Simulation summary

We ran GGA-PBEsol on a neutral native Ti interstitial (Ti_i) in Nb2O8TiZn [P2] (24-atom cell, from the pure elements) (remark: doubtful) and found that its ΔE_f is -0.82 eV.
When a neutral Mg-on-Zn antisite (MgZn) (site 1 of 2) in CdMgO6Zn4 [P3] (36-atom cell, from the pure elements) is calculated with HSE (remark: doubtful: it includes the strain energy of another functional's geometry), the ΔE_f is -2.35 eV.